{"formula": "Sc2YSi4", "sg": "Immm", "xc": "DFT (LDA)", "remark": "doubtful: it includes the strain energy of another functional's geometry", "formation energy from the elements [eV/atom]": -0.86}
{"formula": "Tl2PdF6", "sg": "P-3m1", "xc": "PBEsol+DMFT", "largest paramagnetic-state d-shell local moment at long times [μ_B]": 0.037, "largest unscreened (instantaneous) d-shell local moment [μ_B]": 1.058}